Relaxed structures from a DFT study of CH2C(O)CCHCHC adsorbed on Pt(111)

They can include metastable forms and reference structures, such as a clean host or a free molecule. Learned potentials proposed many of the starting structures, and made any amorphous part.

A slab (C6H4OPt76), relaxed in rev-vdW-DF2 with the first 38 atoms held:
87
Lattice="12.1874 0 0 -6.0937 10.5546 0 0 0 25" pbc="T T F"
Pt 0 0 6
Pt 4.811 0.555 6
Pt 9.622 1.111 6
Pt 2.245 1.667 6
Pt 7.056 2.222 6
Pt -0.321 2.777 6
Pt 4.49 3.333 6
Pt 9.301 3.889 6
Pt 1.924 4.444 6
Pt 6.735 5 6
Pt -0.641 5.555 6
Pt 4.169 6.111 6
Pt -3.207 6.666 6
Pt 1.604 7.222 6
Pt 6.414 7.777 6
Pt -0.962 8.333 6
Pt 3.849 8.888 6
Pt -3.528 9.444 6
Pt 1.283 9.999 6
Pt 3.207 0.37 8.283
Pt 8.018 0.926 8.283
Pt 0.641 1.481 8.283
Pt 5.452 2.037 8.283
Pt 10.263 2.592 8.283
Pt 2.886 3.148 8.283
Pt 7.697 3.703 8.283
Pt 0.321 4.259 8.283
Pt 5.132 4.814 8.283
Pt -2.245 5.37 8.283
Pt 2.566 5.925 8.283
Pt 7.377 6.481 8.283
Pt 0 7.036 8.283
Pt 4.811 7.592 8.283
Pt -2.566 8.147 8.283
Pt 2.245 8.703 8.283
Pt -5.132 9.258 8.283
Pt -0.321 9.814 8.283
Pt 4.49 10.369 8.283
Pt 3.524 4.635 10.53
Pt 8.335 5.198 10.512
Pt 0.963 5.758 10.535
Pt 5.766 6.307 10.526
Pt -1.597 6.869 10.529
Pt 3.207 7.422 10.525
Pt -4.17 7.976 10.534
Pt 5.468 9.102 10.548
Pt -1.925 9.644 10.531
Pt 1.608 0.202 10.567
Pt 6.415 0.755 10.596
Pt 11.239 1.3 10.561
Pt 3.808 1.857 10.579
Pt 8.66 2.413 10.566
Pt 1.288 2.959 10.576
Pt 6.085 3.5 10.563
Pt -1.252 4.069 10.574
Pt 0.653 8.565 10.57
Pt 2.883 10.207 10.564
Pt 4.78 0.584 12.832
Pt 9.68 1.123 12.837
Pt 4.441 3.369 12.848
Pt 9.267 4.015 12.793
Pt 1.93 4.519 12.827
Pt 6.72 5.044 12.818
Pt -0.646 5.686 12.843
Pt 4.169 6.119 12.829
Pt -3.212 6.717 12.835
Pt 1.604 7.256 12.834
Pt 6.422 7.762 12.831
Pt -0.959 8.394 12.84
Pt 3.875 8.846 12.798
Pt -3.497 9.428 12.832
Pt 7.002 2.316 12.895
Pt -0.404 2.988 12.919
Pt 6.1 10.465 12.919
Pt 2.258 1.695 13.028
Pt 1.306 9.99 12.974
C 0.531 1.465 14.003
C 9.686 1.324 14.819
C 8.245 1.096 15.037
O 7.466 2.118 15.036
C -0.169 2.175 15.028
C 1.599 10.29 15.052
H 2.291 9.517 15.408
H 0.606 10.246 15.516
C 10.702 1.82 15.564
H 0.437 2.842 15.652
H 10.526 2.052 16.621

A slab (C6H4OPt76), relaxed in rev-vdW-DF2 with the first 38 atoms held:
87
Lattice="12.1874 0 0 -6.0937 10.5546 0 0 0 25" pbc="T T F"
Pt 0 0 6
Pt 4.811 0.555 6
Pt 9.622 1.111 6
Pt 2.245 1.667 6
Pt 7.056 2.222 6
Pt -0.321 2.777 6
Pt 4.49 3.333 6
Pt 9.301 3.889 6
Pt 1.924 4.444 6
Pt 6.735 5 6
Pt -0.641 5.555 6
Pt 4.169 6.111 6
Pt -3.207 6.666 6
Pt 1.604 7.222 6
Pt 6.414 7.777 6
Pt -0.962 8.333 6
Pt 3.849 8.888 6
Pt -3.528 9.444 6
Pt 1.283 9.999 6
Pt 3.207 0.37 8.283
Pt 8.018 0.926 8.283
Pt 0.641 1.481 8.283
Pt 5.452 2.037 8.283
Pt 10.263 2.592 8.283
Pt 2.886 3.148 8.283
Pt 7.697 3.703 8.283
Pt 0.321 4.259 8.283
Pt 5.132 4.814 8.283
Pt -2.245 5.37 8.283
Pt 2.566 5.925 8.283
Pt 7.377 6.481 8.283
Pt 0 7.036 8.283
Pt 4.811 7.592 8.283
Pt -2.566 8.147 8.283
Pt 2.245 8.703 8.283
Pt -5.132 9.258 8.283
Pt -0.321 9.814 8.283
Pt 4.49 10.369 8.283
Pt 1.599 0.188 10.535
Pt 6.432 0.699 10.524
Pt 11.237 1.301 10.527
Pt 3.852 1.825 10.523
Pt 8.674 2.387 10.526
Pt 6.103 3.49 10.531
Pt 8.345 5.173 10.522
Pt -1.931 9.596 10.516
Pt 1.314 2.999 10.586
Pt -1.261 4.089 10.556
Pt 3.544 4.622 10.586
Pt 0.974 5.739 10.582
Pt 5.761 6.285 10.578
Pt -1.601 6.832 10.554
Pt 3.217 7.389 10.599
Pt -4.209 7.947 10.561
Pt 0.668 8.47 10.584
Pt 5.44 9.061 10.565
Pt 2.904 10.149 10.567
Pt 0.026 0.053 12.819
Pt 4.823 0.494 12.82
Pt 9.626 1.121 12.832
Pt 2.256 1.669 12.838
Pt 7.084 2.159 12.835
Pt -0.338 2.763 12.828
Pt 4.548 3.159 12.826
Pt 9.31 3.857 12.822
Pt 6.832 4.897 12.81
Pt -3.231 6.662 12.826
Pt -1.002 8.339 12.822
Pt -3.515 9.451 12.827
Pt 1.257 9.992 12.85
Pt 4.269 5.836 12.887
Pt 3.768 8.958 12.941
Pt 1.861 4.43 12.986
Pt -0.723 5.542 12.954
Pt 1.539 7.239 12.954
Pt 6.483 7.835 12.954
C 4.772 7.643 13.95
C 1.977 5.979 14.48
C 4.511 6.641 14.939
C -0.545 5.666 15.014
C 3.338 5.834 15.006
H -0.926 6.658 15.313
C 0.891 5.543 15.442
H -1.149 4.89 15.504
H 5.358 6.307 15.549
H 3.438 4.982 15.689
O 1.18 5.119 16.552

A slab (C6H4OPt76), relaxed in rev-vdW-DF2 with the first 38 atoms held:
87
Lattice="12.1874 0 0 -6.0937 10.5546 0 0 0 25" pbc="T T F"
Pt 0 0 6
Pt 4.811 0.555 6
Pt 9.622 1.111 6
Pt 2.245 1.667 6
Pt 7.056 2.222 6
Pt -0.321 2.777 6
Pt 4.49 3.333 6
Pt 9.301 3.889 6
Pt 1.924 4.444 6
Pt 6.735 5 6
Pt -0.641 5.555 6
Pt 4.169 6.111 6
Pt -3.207 6.666 6
Pt 1.604 7.222 6
Pt 6.414 7.777 6
Pt -0.962 8.333 6
Pt 3.849 8.888 6
Pt -3.528 9.444 6
Pt 1.283 9.999 6
Pt 3.207 0.37 8.283
Pt 8.018 0.926 8.283
Pt 0.641 1.481 8.283
Pt 5.452 2.037 8.283
Pt 10.263 2.592 8.283
Pt 2.886 3.148 8.283
Pt 7.697 3.703 8.283
Pt 0.321 4.259 8.283
Pt 5.132 4.814 8.283
Pt -2.245 5.37 8.283
Pt 2.566 5.925 8.283
Pt 7.377 6.481 8.283
Pt 0 7.036 8.283
Pt 4.811 7.592 8.283
Pt -2.566 8.147 8.283
Pt 2.245 8.703 8.283
Pt -5.132 9.258 8.283
Pt -0.321 9.814 8.283
Pt 4.49 10.369 8.283
Pt 6.394 0.76 10.528
Pt 11.222 1.289 10.524
Pt 8.653 2.412 10.533
Pt -1.283 4.071 10.53
Pt 3.526 4.633 10.534
Pt 0.953 5.734 10.53
Pt 3.2 7.41 10.535
Pt 0.615 8.52 10.523
Pt 2.874 10.187 10.525
Pt 1.611 0.182 10.585
Pt 3.832 1.864 10.569
Pt 1.295 2.936 10.572
Pt 6.103 3.554 10.573
Pt 8.334 5.193 10.566
Pt 5.784 6.291 10.566
Pt -1.629 6.847 10.557
Pt -4.17 7.963 10.582
Pt 5.458 9.048 10.575
Pt -1.96 9.632 10.576
Pt 12.124 0.067 12.821
Pt 4.822 0.579 12.82
Pt 9.59 1.126 12.834
Pt 7.049 2.227 12.835
Pt -0.329 2.798 12.826
Pt 4.493 3.354 12.831
Pt 9.324 3.852 12.825
Pt 1.917 4.458 12.823
Pt -0.621 5.548 12.834
Pt 4.107 6.119 12.819
Pt 1.579 7.239 12.828
Pt -0.946 8.34 12.828
Pt 3.748 8.939 12.838
Pt 1.247 10.011 12.82
Pt -3.111 6.667 12.919
Pt 6.25 7.901 12.902
Pt 2.237 1.691 13.01
Pt 6.726 4.968 12.99
Pt -3.548 9.46 12.953
C 7.426 6.549 13.977
C -3.895 9.466 14.905
C 6.904 7.376 15.018
C 2.26 1.492 15.08
H 1.207 1.64 15.381
H 2.881 2.282 15.524
C 2.707 0.144 15.591
H 6.09 6.943 15.61
C -4.623 8.536 15.591
O 3.415 0.045 16.581
H -4.808 8.722 16.656

A slab (C6H4OPt76), relaxed in rev-vdW-DF2 with the first 38 atoms held:
87
Lattice="12.1874 0 0 -6.0937 10.5546 0 0 0 25" pbc="T T F"
Pt 0 0 6
Pt 4.811 0.555 6
Pt 9.622 1.111 6
Pt 2.245 1.667 6
Pt 7.056 2.222 6
Pt -0.321 2.777 6
Pt 4.49 3.333 6
Pt 9.301 3.889 6
Pt 1.924 4.444 6
Pt 6.735 5 6
Pt -0.641 5.555 6
Pt 4.169 6.111 6
Pt -3.207 6.666 6
Pt 1.604 7.222 6
Pt 6.414 7.777 6
Pt -0.962 8.333 6
Pt 3.849 8.888 6
Pt -3.528 9.444 6
Pt 1.283 9.999 6
Pt 3.207 0.37 8.283
Pt 8.018 0.926 8.283
Pt 0.641 1.481 8.283
Pt 5.452 2.037 8.283
Pt 10.263 2.592 8.283
Pt 2.886 3.148 8.283
Pt 7.697 3.703 8.283
Pt 0.321 4.259 8.283
Pt 5.132 4.814 8.283
Pt -2.245 5.37 8.283
Pt 2.566 5.925 8.283
Pt 7.377 6.481 8.283
Pt 0 7.036 8.283
Pt 4.811 7.592 8.283
Pt -2.566 8.147 8.283
Pt 2.245 8.703 8.283
Pt -5.132 9.258 8.283
Pt -0.321 9.814 8.283
Pt 4.49 10.369 8.283
Pt 1.599 0.181 10.53
Pt 11.203 1.288 10.548
Pt 1.293 2.949 10.523
Pt -1.28 4.069 10.518
Pt 3.527 4.626 10.519
Pt 8.328 5.177 10.524
Pt 0.962 5.752 10.528
Pt 5.753 6.305 10.524
Pt -1.597 6.867 10.539
Pt 3.186 7.426 10.53
Pt -4.183 7.968 10.525
Pt 5.418 9.086 10.538
Pt 6.419 0.735 10.602
Pt 3.873 1.816 10.585
Pt 8.654 2.388 10.565
Pt 6.096 3.504 10.562
Pt 0.635 8.558 10.629
Pt -1.906 9.625 10.586
Pt 2.831 10.195 10.619
Pt 2.248 1.677 12.842
Pt -0.274 2.796 12.821
Pt 4.423 3.411 12.841
Pt 9.322 3.935 12.794
Pt 1.915 4.437 12.822
Pt 6.68 5.106 12.828
Pt -0.639 5.515 12.809
Pt 4.134 6.14 12.832
Pt -3.272 6.659 12.8
Pt 1.598 7.185 12.825
Pt 6.386 7.812 12.827
Pt 3.827 8.879 12.836
Pt -3.555 9.44 12.814
Pt -6.054 10.552 12.834
Pt 9.795 1.135 12.916
Pt 6.98 2.425 12.88
Pt -1.037 8.195 12.932
Pt 4.764 0.587 12.962
Pt 1.171 9.925 13.174
C 8.158 1.011 13.919
C -0.225 10.526 14.654
C 7.492 1.738 14.97
C -1.038 8.134 15.007
H -0.075 7.686 15.304
C 6.277 1.148 15.358
H -1.874 7.556 15.421
C -1.105 9.561 15.426
H 7.978 2.534 15.536
H 5.688 1.499 16.209
O -1.815 9.966 16.333

A slab (C6H4OPt76), relaxed in rev-vdW-DF2 with the first 38 atoms held:
87
Lattice="12.1874 0 0 -6.0937 10.5546 0 0 0 25" pbc="T T F"
Pt 0 0 6
Pt 4.811 0.555 6
Pt 9.622 1.111 6
Pt 2.245 1.667 6
Pt 7.056 2.222 6
Pt -0.321 2.777 6
Pt 4.49 3.333 6
Pt 9.301 3.889 6
Pt 1.924 4.444 6
Pt 6.735 5 6
Pt -0.641 5.555 6
Pt 4.169 6.111 6
Pt -3.207 6.666 6
Pt 1.604 7.222 6
Pt 6.414 7.777 6
Pt -0.962 8.333 6
Pt 3.849 8.888 6
Pt -3.528 9.444 6
Pt 1.283 9.999 6
Pt 3.207 0.37 8.283
Pt 8.018 0.926 8.283
Pt 0.641 1.481 8.283
Pt 5.452 2.037 8.283
Pt 10.263 2.592 8.283
Pt 2.886 3.148 8.283
Pt 7.697 3.703 8.283
Pt 0.321 4.259 8.283
Pt 5.132 4.814 8.283
Pt -2.245 5.37 8.283
Pt 2.566 5.925 8.283
Pt 7.377 6.481 8.283
Pt 0 7.036 8.283
Pt 4.811 7.592 8.283
Pt -2.566 8.147 8.283
Pt 2.245 8.703 8.283
Pt -5.132 9.258 8.283
Pt -0.321 9.814 8.283
Pt 4.49 10.369 8.283
Pt 11.239 1.28 10.547
Pt 8.662 2.371 10.525
Pt 1.289 2.961 10.521
Pt 6.1 3.489 10.534
Pt -1.276 4.06 10.527
Pt 3.545 4.619 10.524
Pt 8.345 5.152 10.523
Pt 0.986 5.745 10.54
Pt -1.587 6.848 10.546
Pt 1.602 0.166 10.557
Pt 6.403 0.703 10.579
Pt 3.862 1.819 10.559
Pt 5.806 6.288 10.575
Pt 3.242 7.42 10.575
Pt -4.164 7.952 10.552
Pt 0.64 8.502 10.574
Pt 5.46 9.064 10.578
Pt -1.922 9.615 10.579
Pt 2.91 10.15 10.56
Pt 9.617 1.131 12.829
Pt 2.241 1.715 12.801
Pt 7.077 2.17 12.837
Pt -0.313 2.8 12.834
Pt 4.51 3.301 12.832
Pt 9.325 3.851 12.833
Pt 1.941 4.44 12.826
Pt 6.756 4.882 12.845
Pt -0.613 5.519 12.817
Pt 4.169 6.026 12.837
Pt -3.186 6.571 12.781
Pt -3.563 9.449 12.846
Pt 1.353 9.974 12.84
Pt 0.017 0.085 12.917
Pt 1.672 7.197 12.852
Pt 6.442 7.594 12.912
Pt -0.885 8.261 12.885
Pt 4.821 0.551 12.97
Pt 3.883 8.867 13.057
C 5.613 9.117 14.047
C -3.537 9.242 14.822
O -1.323 8.441 15.044
C -2.095 9.466 15.049
C 4.553 0.27 15.061
C 6.312 8.422 15.081
H 3.866 1.047 15.416
H 5.55 0.317 15.515
C -4.546 8.751 15.582
H 5.705 7.77 15.718
H -4.348 8.505 16.632
